Calculated properties

harmonic transition-state theory on optB88-vdW//rev-vdW-DF2 gives *CH₃C(O)NCH₂ → *CH₃C(O)NCH + *H over Ru(101̄5) (remark: the same calculation in rev-vdW-DF2 missed its lab check on barriers) a log10 of the rate constant of the forward reaction in s⁻¹ at 200 °C of 7.6, a log10 of the rate constant of the forward reaction in s⁻¹ at 300 °C of 8.5, a log10 of the rate constant of the forward reaction in s⁻¹ at 400 °C of 9.1, a log10 of the reverse rate constant in s⁻¹ at 300 °C, per site at unit coverages of 8.0 and a log10 of the reaction probability per incident gas molecule at 300 °C of 0.0.